| Crystal | Symmetry | Functional | Result |
|---|---|---|---|
| Fe4AlGe | No. 156 | r2SCAN | net magnetization 1.58 μB per atom |
| AgPbBr3 | No. 63 | r²SCAN+rVV10 | E_form -0.81 eV/atom |